| Compound | Space group | System | Method | Remark | Result |
|---|---|---|---|---|---|
| TaNi2 | P6/mmm | - | DFT (PBEsol) | - | density of states within about 0.2 eV of the Fermi level 1.259 states/eV per atom; mean Fermi velocity 3.445 10⁵ m/s |
| tetragonal chromium disilicide | No. 123 | - | SCAN | not the ground state | density of states within about 0.2 eV of the Fermi level 0.243 states/eV per atom; mean Fermi velocity 5.382 10⁵ m/s; spin polarisation near the Fermi level -65.01 %; largest spin moment on one atom 1.816 μB |
| tetragonal CuIr₂Zn | No. 99 | - | r2SCAN+rVV10 | - | density of states within about 0.2 eV of the Fermi level 0.681 states/eV per atom; mean Fermi velocity 3.807 10⁵ m/s |
| tetragonal AgBa₂CRu | No. 123 | - | optB88-vdW | doubtful | density of states within about 0.2 eV of the Fermi level 0.597 states/eV per atom |
| trigonal Au₂LaMgZn₂ | No. 164 | - | rev-vdW-DF2 | - | density of states within about 0.2 eV of the Fermi level 0.594 states/eV per atom |
| Zr6AuSn | Pm-3 | - | SG4 | - | density of states within about 0.2 eV of the Fermi level 0.552 states/eV per atom |
| tetragonal Co₂CuNb | No. 123 | - | PBEsol+SOC | - | density of states within about 0.2 eV of the Fermi level 0.214 states/eV per atom |
| monoclinic CN₂TaV₂ | No. 8 | on the lattice of TaNb2CN2 | r2SCAN meta-GGA | - | density of states within about 0.2 eV of the Fermi level 0.745 states/eV per atom; Drude plasma energy (mean over directions) 2.953 eV; resistivity times mean free path, ρλ (mean over directions) 12.89 10⁻¹⁶ Ω m² |
| cubic AgCuLaY | No. 216 | - | MGGAC | - | density of states within about 0.2 eV of the Fermi level 0.779 states/eV per atom |
| orthorhombic platinum monogermanide | - | +3% biaxial strain in the (001) plane | mBEEF | - | density of states within about 0.2 eV of the Fermi level 0.228 states/eV per atom; energy relative to the unstrained cell 22.35 meV/atom; mean in-plane stress, positive in tension 6.342 GPa |
| rhombohedral Ca₂PdZn₃ | No. 166 | - | r2SCAN+SOC | - | density of states within about 0.2 eV of the Fermi level 0.553 states/eV per atom |
| 1T-titanium ditelluride | No. 164 | +4.5% shear strain between [1-100] and [11-20] | SCAN+rVV10 | - | density of states within about 0.2 eV of the Fermi level 0.433 states/eV per atom; mean Fermi velocity 4.122 10⁵ m/s; energy relative to the unstrained cell 4.292 meV/atom; shear stress 1.278 GPa |
| cubic Cu₃In | No. 221 | - | r2SCAN+rVV10 | - | density of states within about 0.2 eV of the Fermi level 0.278 states/eV per atom; mean Fermi velocity 11.83 10⁵ m/s |
| Li2BaSbP | I4mm | on the lattice of Li2BaAsP | revTPSS | - | density of states within about 0.2 eV of the Fermi level 0.082 states/eV per atom |
| tetragonal Cu₃Hf₂Rh | No. 99 | - | DFT-LDA | - | density of states within about 0.2 eV of the Fermi level 0.511 states/eV per atom |
| Mn2CoIn | F-43m | - | r2SCAN+rVV10 | not the ground state | density of states within about 0.2 eV of the Fermi level 0.722 states/eV per atom; mean Fermi velocity 3.291 10⁵ m/s; spin polarisation near the Fermi level -44.53 %; largest spin moment on one atom 3.774 μB |
| hexagonal Co₂Ni₃Ti₃ | No. 189 | - | DFT (PBEsol) | - | density of states within about 0.2 eV of the Fermi level 0.867 states/eV per atom; shear modulus (Hill average) 65.69 GPa; Young's modulus (Hill average) 176.6 GPa; elastic constant C11 285.0 GPa; elastic constant C12 160.5 GPa; elastic constant C13 142.3 GPa |
| PdNi2AgSn2 | Cmmm | - | HSE03 | - | density of states within about 0.2 eV of the Fermi level 0.415 states/eV per atom |
| tetragonal AlCaMgSi₂ | No. 119 | - | DFT-LDA | - | density of states within about 0.2 eV of the Fermi level 0.391 states/eV per atom |
| cubic AgLu₂Mg | No. 225 | - | HSE06 hybrid DFT | - | density of states within about 0.2 eV of the Fermi level 0.566 states/eV per atom; mean Fermi velocity 6.153 10⁵ m/s; shear modulus (Hill average) 30.36 GPa; Young's modulus (Hill average) 77.28 GPa; elastic constant C11 80.52 GPa; elastic constant C12 44.78 GPa |
| tetragonal Co₂In₂Sr | No. 139 | on the lattice of SrIr2In2 | HSE06 hybrid DFT | - | density of states within about 0.2 eV of the Fermi level 0.520 states/eV per atom; spin polarisation near the Fermi level -9.70 %; largest spin moment on one atom 1.986 μB |
| β-tin | No. 141 | +1.6% biaxial strain in the (100) plane, other dimensions held | DFT-LDA | - | density of states within about 0.2 eV of the Fermi level 0.459 states/eV per atom; mean Fermi velocity 12.82 10⁵ m/s; energy relative to the unstrained cell 5.129 meV/atom; mean in-plane stress, positive in tension 1.913 GPa |
| cubic GeMo₆Si | No. 200 | - | TPSS | - | density of states within about 0.2 eV of the Fermi level 0.505 states/eV per atom |
| Ba2SrCa | Cmmm | - | DFT (PBEsol) | - | density of states within about 0.2 eV of the Fermi level 1.155 states/eV per atom; shear modulus (Hill average) 7.15 GPa; Young's modulus (Hill average) 17.72 GPa; Drude plasma energy (mean over directions) 2.541 eV; resistivity times mean free path, ρλ (mean over directions) 27.02 10⁻¹⁶ Ω m²; Poisson's ratio (Hill average) 0.239 |
| trigonal CSi₆Sn | No. 156 | - | GFN1-xTB (tight binding) | - | density of states within about 0.2 eV of the Fermi level 0.392 states/eV per atom |
| rhombohedral BaCdGaPd | No. 160 | +1% uniaxial strain along [0001] | DFT (PBEsol) | - | density of states within about 0.2 eV of the Fermi level 0.607 states/eV per atom; mean Fermi velocity 4.826 10⁵ m/s; energy relative to the unstrained cell 0.246 meV/atom; uniaxial stress, positive in tension 0.388 GPa |
| rhombohedral N₄NbTi₂Zr | No. 160 | on the lattice of ZrTi2VN4 | DFT (PBEsol) | - | density of states within about 0.2 eV of the Fermi level 0.365 states/eV per atom |
| tetragonal ScSnTe | No. 129 | at 1 GPa | r2SCAN+SOC | - | density of states within about 0.2 eV of the Fermi level 0.461 states/eV per atom |
| tetragonal CoGa₃Ni₂ | No. 123 | at 6 GPa | AM05 | - | density of states within about 0.2 eV of the Fermi level 0.538 states/eV per atom |
| trigonal CSiSn | No. 164 | on the lattice of GeSiC | AM05 | - | density of states within about 0.2 eV of the Fermi level 0.143 states/eV per atom |
| Hf2RuCu | Fm-3m | +1.6% uniaxial strain along [110] | MS-PBEl | - | density of states within about 0.2 eV of the Fermi level 0.686 states/eV per atom; mean Fermi velocity 3.731 10⁵ m/s |
| cubic MoRuTiV | No. 216 | - | optB88-vdW | - | density of states within about 0.2 eV of the Fermi level 0.778 states/eV per atom; mean Fermi velocity 4.098 10⁵ m/s |